Calculated properties

| Crystal | System | Method | Remark | Result |
|---|---|---|---|---|
| a-SiO2 with F at an areal density of 4.1 × 10¹⁴ cm⁻² | etch step (*O)3SiF + HF(g) + H2O(g) → (*O)2SiF2 + *OH + H2O(g) (HF breaking the Si-O back bond, with H2O as the proton's relay), cleavage of the 1.64 Å bond of the Si initially coordinated by F at 1.56 Å and O at 1.61, 1.62 and 1.64 Å, cell area 1.45 nm² | HSE06-D3(BJ)//r²SCAN+rVV10 with a CCSD(T) cluster correction | not checked against measurements; one patch of a glass that a learned potential made; one site of one small amorphous model; the surface is metastable, as it has a lower form | co-adsorption energy of the two reactant molecules (negative if bound) -0.87 eV; energy of the separated products relative to the separated reactants -1.17 eV; energy of reaction from infinitely separated reactants to surface-bound products prior to desorption -1.72 eV; desorption energy of the gas-phase product 0.55 eV |
| β-phase Si3N4 (0001) surface functionalized with chlorine at 6.0 atoms/nm² and NH at 6.0 groups/nm² | etch step (*N)2(*NH)SiCl + HF(g) + H2O(g) → (*N)2SiClF + *NH2 + H2O(g) (HF breaking the Si-N back bond (to *NH), with H2O as the proton's relay), simulation cell of 1.50 nm² | rev-vdW-DF2//r²SCAN+rVV10 | not checked against measurements | co-adsorption energy of the two reactant molecules (negative if bound) -0.67 eV |
| Ge(100)-(2×1) with mixed SH/H termination, one SH and one H on every dimer, all SH on a common side of the row | etch step (*Ge)2(*GeH)Ge(SH) + HF(g) + HF(g) → (*Ge)(*GeH)GeF(SH) + *GeH + HF(g) (HF breaking the Ge-Ge back bond, with a second HF as the proton's relay), the site Ge atom begins bonded to S at 2.26 Å and to Ge at 2.45, 2.46, 2.50 Å, 1.28 nm² lateral cell | rev-vdW-DF2//r²SCAN+rVV10 | not checked against measurements | co-adsorption energy of both molecules before reaction (negative if bound) -0.90 eV; net reaction energy including product desorption, relative to the separated reactants 0.49 eV; reaction energy from the separated reactants to the separated products, at the best site found 0.23 eV; energy change from the separated reactants to the products as adsorbed, desorption not included 0.04 eV |
| amorphous Si2N2O with 1.7 NH2, 3.4 OH and 3.4 NH per nm² | etch step (*NH)2(*O)Si(OH) + HF(g) + H2O(g) → (*NH)2(*O)SiF + H2O(g) + H2O(g) (HF replacing OH, with H2O as the proton's relay), at the Si that starts bonded to O at 1.62, O at 1.66, N at 1.70 and N at 1.73 Å, whose 1.62 Å bond breaks, 1.18 nm² cell | rev-vdW-DF2//r²SCAN+rVV10 | not checked against measurements; one patch of a glass that a learned potential made; one site of one small amorphous model; the surface is metastable, as it has a lower form | co-adsorption energy of the two reactant molecules (negative if bound) -1.58 eV |
| GaN(10-10) facet whose top Ga atoms each carry one NH2 and whose top N atoms each carry one H | etch step *Ga + *NH2 + HF(g) + NH3(g) → *Ga-F + NH3(g) + NH3(g) (HF turning NH2 into NH3, with NH3 as the proton's relay), simulation cell of 0.99 nm² | rev-vdW-DF2//r²SCAN+rVV10 | not checked against measurements | co-adsorption energy of the two reactant molecules (negative if bound) -1.10 eV; energy of the separated products relative to the separated reactants -0.90 eV; energy of reaction from infinitely separated reactants to surface-bound products prior to desorption -1.00 eV; ΔE_des for removal of both gas-phase products 0.10 eV |
| H/Si0.5Ge0.5(100)-(2×1) at a coverage of one H on each dimer atom | etch step (*Ge)(*Si)Ge(OH)2 + H2O(g) + H2O(g) → (*Si)Ge(OH)3 + *GeH + H2O(g) (H2O breaking the Ge-Ge back bond, with a second H2O as the proton's relay; once the site has reacted with 1 H2O), reactive Ge, pre-reaction bond lengths O 1.79, O 1.80, Si 2.40, Ge 2.44 Å, 2.44 Å bond broken, 1.22 nm² supercell | HSE06-D3(BJ)//r²SCAN+rVV10 | not checked against measurements; one random arrangement of the alloy | co-adsorption energy of the two reactant molecules (negative if bound) -1.03 eV; energy of the separated products relative to the separated reactants 0.37 eV; energy of reaction from infinitely separated reactants to surface-bound products prior to desorption -0.07 eV; desorption energy of the gas-phase product 0.44 eV |
| AlN(10-10) facet whose top Al atoms each carry one OH and whose top N atoms each carry one H | etch step *Al + *NH + HF(g) + HF(g) → *Al-F + *NH-H + HF(g) (HF splitting its H-F bond over Al and NH, with a second HF as the proton's relay), simulation cell of 0.93 nm² | rev-vdW-DF2//r²SCAN+rVV10 | not checked against measurements; the surface is metastable, as it has a lower form | co-adsorption energy of the two reactant molecules (negative if bound) -1.47 eV |